Simulation summary

DFT-PBE run on Ba2Ag2BiSb [P-6m2] finished: total magnetic moment per atom = 0.0 μB/atom
DFT-HSE06 run on SnSrN2 [R-3m] finished: total magnetic moment per atom = 0.0 μB/atom
HSEsol run on Ba5In4Te4S7 [Imm2] finished: total magnetic moment per atom = 0.0 μB/atom
DFT-r2SCAN run on iron monoboride (FeB) [Cmcm] finished: total magnetic moment per atom = 1.0 μB/atom; vs lab value: FeB (Pnma): saturation moment per atom 0.56 μB (extrapolated to 0 K)
DFT-PBE run on MgNd3 [Pm-3m] (remark: 4f moments left out) finished: total magnetic moment per atom = 0.0 μB/atom
DFT-r2SCAN run on Ni9Ti2Ge [R-3m] finished: total magnetic moment per atom = 0.0 μB/atom
DFT-r2SCAN run on CoYGeH2 [P63/mmc] (remark: the magnetic order is undecided) finished: total magnetic moment per atom = 0.1 μB/atom
DFT-PBE run on lithium cadmium borate (LiCdBO3) [P-1] finished: total magnetic moment per atom = 0.0 μB/atom
DFT-PBE run on AlLi2Ge [F-43m] finished: total magnetic moment per atom = 0.0 μB/atom
r2SCAN+U run on iron orthotantalate (FeTaO4) [P-421m] finished: total magnetic moment per atom = 0.0 μB/atom
DFT-r2SCAN run on CaAuSn [Pnma] finished: total magnetic moment per atom = 0.0 μB/atom
r2SCAN+U run on Fe4Rb2O7 [C2/m] finished: total magnetic moment per atom = 0.0 μB/atom